RPBE on rescaled r2SCAN geometries gives the V_N–Cl complex in Ti<sub>2</sub>CN in I4<sub>1</sub>/amd (Cl next to 6 Ti and 8 C and 4 N, including the vacancy's formation, Cl taken from Cl2 gas, removed N referred to the pure element) (remark: not checked against measurements) a solution energy (without zero-point energy) of 3.13 eV and a solution energy (with zero-point energy from r2SCAN) of 3.18 eV.